Calculated properties

1. manganese tellurite (MnTeO3) (space group #62): HSE06, on the structure from r2SCAN+U, of the electrons alone, at long wavelengths index of refraction calculated with HSE06 2.117, HSE06 birefringence 0.137
2. lead metasilicate (PbSiO3) (space group #13): HSE06, on the structure from r2SCAN0, of the electrons alone, at long wavelengths index of refraction calculated with HSE06 1.871, HSE06 birefringence 0.015; vs experiment: refractive index = 1.968 (alamosite, at 589 nm, greatest principal value), size of the birefringence = 0.021 (alamosite, single crystal, at 589 nm)
3. brownmillerite Sr2In2O5 (space group Ima2): HSE06, on the structure from r2SCANh, of the electrons alone, at long wavelengths index of refraction calculated with HSE06 1.900, HSE06 birefringence 0.031
4. Ti8O13 (titanium oxide) (space group #148): HSE06, on the structure from r2SCANh, of the electrons alone, at long wavelengths index of refraction calculated with HSE06 3.571, HSE06 birefringence 0.096
5. FeVO4 (space group Cmcm): HSE06, on the structure from r2SCAN+U, of the electrons alone, at long wavelengths index of refraction calculated with HSE06 2.178, HSE06 birefringence 0.056
6. As1 O5 P1 (space group #19): HSE06, on the structure from r2SCAN+rVV10, of the electrons alone, at long wavelengths index of refraction calculated with HSE06 1.724, HSE06 birefringence 0.050
7. lithium zirconium nitride (Li2ZrN2) (space group #164): HSE06, on the structure from r2SCAN, of the electrons alone, at long wavelengths index of refraction calculated with HSE06 2.519, HSE06 birefringence 0.472
8. In1 P1 S4 (space group #82): HSE06, on the structure from HSEsol, of the electrons alone, at long wavelengths index of refraction calculated with HSE06 2.230, HSE06 birefringence 0.043; vs experiment: refractive index = 2.3963 (at 546 nm, in the basal plane)
9. Li3CuNb4O12 (space group P1): HSE06, on the structure from r2SCAN, of the electrons alone, at long wavelengths index of refraction calculated with HSE06 2.242, HSE06 birefringence 0.100
10. Ba3Fe2WO9 (barium iron tungsten oxide) (space group #186): HSE06, on the structure from r2SCAN+U, of the electrons alone, at long wavelengths index of refraction calculated with HSE06 2.168, HSE06 birefringence 0.005
11. B1 Nb1 O4 (space group #141): HSE06, on the structure from r2SCAN+rVV10, of the electrons alone, at long wavelengths index of refraction calculated with HSE06 2.245, HSE06 birefringence 0.000
12. B1 Ga2 O12 P3 (space group #176): HSE06, on the structure from r2SCANh, of the electrons alone, at long wavelengths index of refraction calculated with HSE06 1.641, HSE06 birefringence 0.023
13. ilmenite-type zinc metatitanate: HSE06, on the structure from r2SCANh, of the electrons alone, at long wavelengths index of refraction calculated with HSE06 2.179, HSE06 birefringence 0.194
14. CaZnF4 (space group I41/a): HSE06, on the structure from r2SCAN+rVV10, of the electrons alone, at long wavelengths index of refraction calculated with HSE06 1.481, HSE06 birefringence 0.007; vs experiment: refractive index = 1.455 (at 589 nm, least principal value)
15. V2Si2O7 (space group P-1): HSE06, on the structure from r2SCAN+U, of the electrons alone, at long wavelengths index of refraction calculated with HSE06 1.882, HSE06 birefringence 0.126
16. As3 Ca2 P1 Si2 (space group #5): HSE06, on the structure from r2SCANh, of the electrons alone, at long wavelengths index of refraction calculated with HSE06 2.984, HSE06 birefringence 0.120